Crystal & Symmetry & System & Method & Remark & Result & measured \\
\hline
K$_{3}$VO$_{8}$C & Cm & - & r2SCAN & - & thin-film piezo coefficient e31f (max.) 0.30 C/m2; (e$_{31}$,f²/ε)_max 1.5 GPa & - \\
BiTaO4 & Pnna & electrons & r2SCAN + SOC & - & thermopower S with 1e+18 carriers/cm³ at 600 K -682 uV/K; thermopower S with 1e+19 carriers/cm³ at 600 K -484 uV/K; thermopower S with 1e+20 carriers/cm³ at 600 K -290 uV/K; thermopower S with 1e+21 carriers/cm³ at 600 K -118 uV/K & - \\
Cr$_{4}$CuGeS$_{8}$ & F-43m & - & r2SCAN & - & computed bandgap 0.00 eV & - \\
bismuth silicon oxide & I23 & - & r2SCAN & - & powder SHG coefficient 1.04 pm/V; largest nonlinear optical coefficient d with fundamental and second harmonic polarised in the same direction 1.42 pm/V; real part of the refractive index 2.288; Miller coefficient 0.014 pm/V & refractive index = 2.54 (single crystal, at 633 nm) \\
AgP15 & P-1 & at 300 K & r2SCAN+rVV10 & - & median speed of heat-carrying phonons along the highest-κ direction 2.4 km/s; median heat-carrier lifetime in the most thermally conductive direction 5.8 ps & - \\
Sr2Ru7O18 & P-1 & - & r2SCAN & - & root-mean-square displacement of strontium atoms along a at 298 K 0.097 angstrom; root-mean-square displacement of strontium atoms along b at 298 K 0.107 angstrom; u$_{rms}$,∥c(Sr, 298 K) 0.120 angstrom; root-mean-square displacement of ruthenium atoms along a at 298 K 0.058 angstrom; root-mean-square displacement of ruthenium atoms along b at 298 K 0.056 angstrom; u$_{rms}$,∥c(Ru, 298 K) 0.059 angstrom & - \\
AlYbLiF$_{6}$ & P-31c & n-type carriers & r2SCAN + SOC & The undoped crystal's own electrons and holes change the coefficient by 10 μV/K or more up to 10²⁰ per cm³ at 300 K, up to 10²⁰ at 600 K and up to 10²⁰ at 900 K, and the second set's often at heavier doping and lower temperature too. Those values hang on the overlap, and on giving electrons and holes the same relaxation time. r2SCAN can close a real gap. HSE06 gives these bands a gap of 2.28 eV & thermopower S with 1e+18 carriers/cm³ at 600 K -51 uV/K; thermopower S with 1e+19 carriers/cm³ at 600 K -51 uV/K; thermopower S with 1e+20 carriers/cm³ at 600 K -50 uV/K; thermopower S with 1e+21 carriers/cm³ at 600 K -35 uV/K & - \\
Al$_{5}$AgS$_{8}$ & F-43m & - & r2SCAN & signs depend on the cell's orientation & second-harmonic generation coefficient d14 3.91 pm/V & - \\
MoKRb$_{2}$F$_{6}$ & Fm-3m & - & r2SCAN+U & has imaginary modes & wavenumber of the most imaginary phonon mode -77 cm⁻¹; maximum phonon wavenumber 546 cm⁻¹ & - \\
spinel zinc aluminum sulfide & - & p-type carriers & r2SCAN + SOC & - & peak relaxation-time-normalized power factor at room temperature 42 ×10¹⁰ W/(m K² s); peak relaxation-time-normalized power factor at 600 K 77 ×10¹⁰ W/(m K² s); peak relaxation-time-normalized power factor at 900 K 99 ×10¹⁰ W/(m K² s) & - \\
Ba$_{2}$GeSe$_{2}$S$_{2}$ & P2$_{1}$/m & - & r2SCAN+rVV10 and r2SCAN & - & average ħω_LO 20 meV & - \\
CrLaSeO$_{6}$ & P-31c & at 600 K & r2SCAN+U & - & lattice thermal conductivity along the a axis 4.2 W/(m·K); κ$_{L}$,b 4.2 W/(m·K); lattice part of the thermal conductivity along c 2.8 W/(m·K) & - \\
Zr2FePtSb2 & #122 & at a temperature of 300 K & r2SCAN & - & phonon thermal conductivity in the a direction inside one 100 nm grain 5.8 W/(m·K); lattice thermal conductivity κ$_{L}$ of an individual 100 nm crystallite along the b axis 5.8 W/(m·K); intragrain lattice thermal conductivity along c for a grain size of 100 nm 5.6 W/(m·K) & - \\
BeCdGe2P4 & I-4 & holes & HSE06 + SOC & - & thermopower S with 1e+18 carriers/cm³ at 900 K 667 uV/K; thermopower S with 1e+19 carriers/cm³ at 900 K 470 uV/K; thermopower S with 1e+20 carriers/cm³ at 900 K 282 uV/K; thermopower S with 1e+21 carriers/cm³ at 900 K 130 uV/K & - \\
CuTiF6 & P-1 & at 300 K & r2SCAN & - & frequency at 50% cumulative lattice thermal conductivity 66 cm⁻¹; frequency at 90% cumulative lattice thermal conductivity 361 cm⁻¹ & - \\
MgO & P63/mmc & - & r2SCAN & - & u$_{rms}$,∥c(Mg, 298 K) 0.064 angstrom; √⟨u_⊥c²⟩ of Mg at 298 K 0.064 angstrom; u$_{rms}$,∥c(O, 298 K) 0.063 angstrom; √⟨u_⊥c²⟩ of O at 298 K 0.064 angstrom & - \\
inverse spinel magnesium gallium oxide & Imma & p-type carriers & r2SCAN + SOC & - & thermopower S with 1e+18 carriers/cm³ at 600 K 795 uV/K; thermopower S with 1e+19 carriers/cm³ at 600 K 597 uV/K; thermopower S with 1e+20 carriers/cm³ at 600 K 400 uV/K; thermopower S with 1e+21 carriers/cm³ at 600 K 218 uV/K & - \\
PtZn$_{2}$O$_{4}$ & Imma & at 300 K & r2SCAN & - & median phonon mean free path for heat conduction 150 nm; median group velocity v$_{g}$ of the heat carriers 2.8 km/s; thermal-conductivity-weighted median phonon lifetime 45 ps & - \\
BaP4Te2 & Pnma & - & r2SCAN + SOC & The undoped crystal's own electrons and holes change the coefficient by 10 μV/K or more up to 10¹⁸ per cm³ at 900 K, and the second set's often at heavier doping and lower temperature too. Those values hang on the gap, and on giving electrons and holes the same relaxation time. r2SCAN usually makes a gap too narrow. HSE06 gives these bands a gap of 1.64 eV & undoped Seebeck coefficient α at 900 K (scattering rate ∝ DOS) -536 uV/K & - \\
RuPdAg$_{2}$F$_{8}$ & P-1 & - & r2SCAN & - & maximum phonon wavenumber 622 cm⁻¹; maximum ω$_{LO}$(Γ) 618 cm⁻¹; DOS-weighted average phonon frequency ω$_{av}$ 244 cm⁻¹; Debye temperature from the mean phonon frequency 468 K; maximum phonon gap 12 cm⁻¹; E$_{ZPE}$ 45.4 meV/atom & - \\
Dion–Jacobson Nb$_{2}$BiCsO$_{7}$ & - & - & r2SCAN & signs depend on the cell's orientation & ionic Pockels tensor component r$_{33}$^ion 14.8 pm/V; ionic Pockels tensor component r$_{42}$^ion 3.21 pm/V; ionic Pockels tensor component r$_{23}$^ion 3.07 pm/V; ionic Pockels tensor component r$_{51}$^ion -0.60 pm/V; ionic Pockels tensor component r$_{13}$^ion 0.29 pm/V & - \\
La$_{2}$H$_{5}$ & I4$_{1}$/amd & n-type carriers & r2SCAN + SOC & The undoped crystal's own electrons and holes change the coefficient by 10 μV/K or more up to 10²¹ per cm³ at 300 K, up to 10²¹ at 600 K and up to 10²¹ at 900 K, and the second set's often at heavier doping and lower temperature too. Those values hang on the overlap, and on giving electrons and holes the same relaxation time. r2SCAN can close a real gap. HSE06 gives these bands no gap & peak relaxation-time-normalized power factor at room temperature 1.1 ×10¹⁰ W/(m K² s); peak relaxation-time-normalized power factor at 600 K 3.0 ×10¹⁰ W/(m K² s); peak relaxation-time-normalized power factor at 900 K 3.8 ×10¹⁰ W/(m K² s) & - \\
stannite SnCdCu$_{2}$Te$_{4}$ & - & at 300 K & r2SCAN+rVV10 & - & median phonon mean free path for heat conduction 100 nm; median group velocity v$_{g}$ of the heat carriers 1.8 km/s; thermal-conductivity-weighted median phonon lifetime 55 ps & - \\
YSrSi$_{4}$N$_{7}$ & P6$_{3}$mc & - & r2SCAN & - & ordinary index of refraction n$_{o}$ (E ⊥ c) 2.170; refractive index for light polarized along the c axis 2.172 & - \\